Task: estimate the r²SCAN+rVV10 result for a surface O atom (bonded to H and Al, and to Zn of the adsorbate; 0.2 Å below the adsorbate-free surface's top heavy atom) beside reacted ZnEt2 (split into C2H5Zn (on O) and C2H5 (on Al)) on amorphous Al2O3 with 7.2 OH per nm² (coverage 0.45 per nm²) (remark: one small patch, and a learned potential made the glass; the surface is metastable, as it has a lower form; other products may be lower).
Answer: bond length O-H 0.96 Å, bond length O-Al 1.74 Å and bond length O-Zn (to the adsorbate) 2.21 Å

Q: What does r²SCAN+rVV10 give for an O atom (in C4H11O3Si; bonded to H and Si; donating an H bond to O) of the adsorbed product of the step O-Si(OEt)3* + H2O → O-Si(OH)(OEt)2* + EtOH (earlier: Si(OEt)4 binds at O-H and loses OEt as EtOH) on amorphous SiO$_2$ with a surface OH density of 4.1 nm⁻² (surface concentration Γ = 0.69 nm⁻²) (remark: one small patch, and a learned potential made the glass; the surface is metastable, as it has a lower form; the product may have lower forms)?
A: The bond length O-H is 0.97 Å, the bond length O-Si is 1.61 Å, the hydrogen-bond length from H to its acceptor (donated to O) is 1.91 Å and the height above the adsorbate-free surface's top heavy atom is 0.9 Å.

Task: estimate the r²SCAN+rVV10 result for an O atom (in C2H7InNO; bonded to H and In; accepting an H bond from O, donating an H bond to O) of the adsorbed product of the step O-In(NMe2)2* + H2O → O-In(NMe2)(OH)* + HNMe2 (earlier: In(NMe2)3 monomer binds at O-H and loses NMe2 as HNMe2) on amorphous InGaZnO$_4$ with a surface OH density of 6.9 nm⁻² (surface concentration Γ = 0.86 nm⁻²) (remark: one small patch, and a learned potential made the glass; the surface is metastable, as it has a lower form; the product may have lower forms).
Answer: bond length O-H 0.97 Å, bond length O-In 2.04 Å, hydrogen-bond length from H to its acceptor (accepted from O) 1.69 Å, hydrogen-bond length from H to its acceptor (donated to O) 2.15 Å and height above the adsorbate-free surface's top heavy atom -0.1 Å

Task: estimate the r²SCAN+rVV10 result for a surface O atom (bonded to H and 3 Hf; 1.1 Å below the adsorbate-free surface's top heavy atom) beside intact adsorbed acetylacetone (enol) on HfO$_2$(-111) (monoclinic, hydroxylated, 2.3 terminal OH nm⁻² + 2.3 bridging OH nm⁻²) (surface concentration Γ = 0.76 nm⁻²) (remark: at best metastable, as a reacted form is lower; a bond of the surface opens).
Answer: bond length O-H 0.97 Å, shortest bond length O-Hf 2.34 Å and longest bond length O-Hf 2.39 Å